Compound & Symmetry & Theory & E$_{g}$ (r2SCAN, no SOC) [eV] \\
\hline
bismuth scandate & R3m & r2SCAN meta-GGA & 3.41 \\